HSE06 run on In2Te3, two-dimensional crystal finished: ionization potential = 5.2 eV
HSE06 run on BiS6Sb3, two-dimensional crystal finished: ionization potential = 6.2 eV
PBEsol run on InSbSe2Te, two-dimensional crystal, on the lattice of BiSbSe2Te (remark: doubtful) finished: ionization potential = 5.5 eV
PBE+D3(BJ) run on MgO3Pb2, two-dimensional crystal finished: ionization potential = 4.6 eV
r2SCAN run on W2S3Se, sheet finished: ionization potential = 5.7 eV
PBE run on Bi2SeTe2, two-dimensional crystal finished: ionization potential = 5.5 eV
r2SCAN run on VReS4, sheet finished: ionization potential = 5.8 eV
r2SCAN run on SeTeW, two-dimensional crystal, +4.8% biaxial strain in its plane (remark: doubtful) finished: ionization potential = 5.4 eV
PBEsol run on YSnSbS4, sheet, on the lattice of ScSnSbS4 (remark: doubtful) finished: ionization potential = 5.3 eV
HSEsol run on GaSb3SeTe5, sheet (remark: doubtful) finished: ionization potential = 5.2 eV
PBE run on Ba3SnO4, sheet, +2% uniaxial strain along a shortest lattice vector (remark: doubtful) finished: ionization potential = 3.4 eV
r2SCAN run on PtSe2, two-dimensional crystal, +2% biaxial strain in its plane finished: ionization potential = 6.0 eV